Calculations on an O atom (bonded to 3 In and 1 Ga; to 2 In and 1 Ga without the defect; 2.90 Å from the defect) at an O vacancy holding one H (charge +1; as H on metal; the missing O was bonded to 2 In and 2 Ga; nearest metals Ga at 1.8 Å, Ga at 2.6 Å, In at 2.7 Å, Ga at 3.5 Å and Ga at 3.5 Å) in amorphous In-Ga oxide (In:Ga = 2:1) with HSE06 on r²SCAN geometries (remark: such values missed their lab check; a learned potential made the glass; includes a lasting rearrangement of the glass) yield a ¹⁷O C_Q of 2.75 MHz.
With LAK on r²SCAN geometries, we obtain for an O atom (bonded to 1 In and 3 Zn; 2.39 Å from the defect) at an O vacancy holding one H (charge -1; as H on metal; the missing O was bonded to 2 In and 2 Zn; nearest metals In at 1.9 Å, Zn at 2.1 Å, Zn at 2.1 Å, In at 2.2 Å and Zn at 3.5 Å) in amorphous InZnO_x (In/Zn = 1/2) (remark: such values missed their lab check; a learned potential made the glass; it may ionize in a larger cell; metals trap two of the electrons, and in HSE06 such forms are almost never as stable as charge +1) a ¹⁷O C_Q of -2.16 MHz.
With r²SCAN with semicore states, we obtain for an O atom (bonded to 3 Ga at 1.87 to 1.92 Å) (the higher in coupling of 2 such) in amorphous Ga-Zn oxide (Ga:Zn = 5:1) (defect-free, quenched sample 5) (remark: such values missed their lab check; a learned potential made the glass) a ¹⁷O C_Q of 5.28 MHz.
With LAK on r²SCAN geometries, we obtain for an O atom (bonded to 3 In and 1 Zn; 3.35 Å from the defect) at an O vacancy (charge 0; the missing O was bonded to 1 In and 2 Ga; nearest metals Ga at 1.5 Å, In at 1.9 Å, Ga at 2.2 Å, Ga at 3.4 Å and Ga at 3.5 Å) in amorphous mixed oxide of indium, gallium and zinc in the atomic proportions 3:2:1 (remark: such values missed their lab check; a learned potential made the glass) a ¹⁷O C_Q of -2.05 MHz.
With LAK on r²SCAN geometries, we obtain for an O atom (bonded to 1 Ga and 3 Zn at 1.86 to 2.08 Å) in amorphous mixed oxide of indium, gallium and zinc in the atomic proportions 1:3:6 (pristine, quenched model 6) (remark: such values missed their lab check; a learned potential made the glass) a ¹⁷O C_Q of -2.99 MHz.
Calculations on an O atom (bonded to 4 In; 3.70 Å from the defect) at an O vacancy holding one H (charge -1; as H on metal; the missing O was bonded to 3 In; nearest metals In at 1.9 Å, In at 2.0 Å, In at 2.7 Å, Zn at 3.0 Å and Zn at 3.1 Å) in amorphous InZnO_x (In/Zn = 2/1) with LAK on r²SCAN geometries (remark: such values missed their lab check; a learned potential made the glass; it may ionize in a larger cell; metals trap two of the electrons, and in HSE06 such forms are almost never as stable as charge +1) yield a ¹⁷O C_Q of 2.21 MHz.
Calculations on an O atom (bonded to 2 Ga and 1 Zn at 1.81 to 2.27 Å) in amorphous Ga-Zn oxide (Ga:Zn = 1:1) (defect-free, quenched sample 7) with LAK on r²SCAN geometries (remark: such values missed their lab check; a learned potential made the glass; the sign means little, as η is near 1) yield a ¹⁷O C_Q of 4.24 MHz.
With LAK on r²SCAN geometries, we obtain for an O atom (bonded to 2 Ga and 1 Zn at 1.86 to 2.08 Å) in amorphous mixed oxide of indium, gallium and zinc in the atomic proportions 1:4:1 (pristine, quenched model 3) (remark: such values missed their lab check; a learned potential made the glass) a ¹⁷O C_Q of 4.64 MHz.
With LAK on r²SCAN geometries, we obtain for an O atom (bonded to 2 In and 1 Ga; 3.31 Å from the defect) at an O vacancy holding two H (charge +2; as one H on metal and a hydroxyl; the missing O was bonded to 3 Ga; nearest metals Ga at 1.9 Å, Ga at 2.2 Å, Ga at 2.3 Å, In at 3.5 Å and Ga at 3.7 Å) in amorphous InGaO_x (In/Ga = 1/5) (remark: such values missed their lab check; a learned potential made the glass) a ¹⁷O C_Q of 4.04 MHz.
With HSE06 on r²SCAN geometries, we obtain for an O atom (bonded to 1 In and 2 Ga; 3.38 Å from the defect) at an O vacancy with one H 2.1 Å away (charge -1; as H on metal; the missing O was bonded to 1 Ga and 3 Zn; the metals nearest to the vacant site are Ga at 1.7 Å, Zn at 1.8 Å, Zn at 2.0 Å, Zn at 2.6 Å and Zn at 2.7 Å) in a-InGaZnO4 obtained at a quenching rate of 270 K ps⁻¹ (remark: such values missed their lab check; a learned potential made the glass; it may ionize in a larger cell; metals trap two of the electrons, and in HSE06 such forms are almost never as stable as charge +1; includes a lasting rearrangement of the glass) a ¹⁷O C_Q of 5.29 MHz.
With LAK on r²SCAN geometries, we obtain for an O atom (bonded to 3 In and 1 Zn; 2.56 Å from the defect) at an O vacancy (charge +2; the missing O was bonded to 2 In and 1 Zn; nearest metals Zn at 2.1 Å, In at 2.5 Å, In at 2.5 Å, Zn at 2.6 Å and In at 3.4 Å) in amorphous InZnO_x (In/Zn = 5/1) (remark: such values missed their lab check; a learned potential made the glass; the sign means little, as η is near 1) a ¹⁷O C_Q of 1.10 MHz.
With r²SCAN, we obtain for an O atom (bonded to 1 Ga and 2 Zn; 2.91 Å from the defect) at an O vacancy (charge +2; the missing O was bonded to 1 Ga and 2 Zn; nearest metals Ga at 1.8 Å, Zn at 2.1 Å, Zn at 2.5 Å, Zn at 3.2 Å and Zn at 3.6 Å) in amorphous GaZnO_x (Ga/Zn = 1/5) (remark: such values missed their lab check; a learned potential made the glass) a ¹⁷O C_Q of 4.47 MHz and a ηQ of 0.38.
With HSE06 on r²SCAN geometries, we obtain for an O atom (bonded to 2 Ga and 1 Zn; 3.62 Å from the defect) at interstitial H (charge +1; as a hydroxyl; nearest metals Ga at 2.3 Å, Zn at 2.5 Å, Zn at 2.5 Å, Ga at 2.9 Å and Ga at 3.1 Å) in amorphous GaZnO_x (Ga/Zn = 2/1) (remark: such values missed their lab check; a learned potential made the glass) a ¹⁷O C_Q of 4.85 MHz.
Calculations on an O atom (bonded to 1 In and 3 Zn; 2.88 Å from the defect) at an O vacancy holding two H (charge 0; as two H on metals; the missing O was bonded to 3 In; nearest metals In at 1.9 Å, In at 2.3 Å, In at 2.4 Å, Zn at 3.2 Å and Zn at 3.3 Å) in amorphous In-Zn oxide (In:Zn = 1:1) with HSE06 on r²SCAN geometries (remark: such values missed their lab check; a learned potential made the glass; includes a lasting rearrangement of the glass) yield a ¹⁷O C_Q of 1.36 MHz.
Calculations on an O atom (bonded to 4 In at 2.15 to 2.18 Å) in amorphous mixed oxide of indium, gallium and zinc in the atomic proportions 4:1:1 (pristine, quenched model 6) with r²SCAN with semicore states (remark: such values missed their lab check; a learned potential made the glass) yield a ¹⁷O C_Q of 2.34 MHz.
Calculations on an O atom (bonded to 2 In and 1 Zn; 3.10 Å from the defect) at an O vacancy (charge 0; the missing O was bonded to 1 In and 2 Zn; nearest metals Zn at 1.2 Å, In at 1.8 Å, Zn at 2.5 Å, Zn at 3.3 Å and Zn at 3.3 Å) in amorphous mixed oxide of indium, gallium and zinc in the atomic proportions 2:1:3 with LAK on r²SCAN geometries (remark: such values missed their lab check; a learned potential made the glass) yield a ¹⁷O C_Q of 4.81 MHz.